Computed values

Crystal, Space group, Functional, Remark, Lowest Γ-point phonon frequency excluding acoustic modes (imaginary reported as negative) [cm^-1]
tetragonal AuMnSc2C, "P4/mmm, #123", MACE-MPA-0 (machine-learned potential), not the ground state, 59.41
Co2CuAl, I4/mmm, EAM (force field), -, 168.4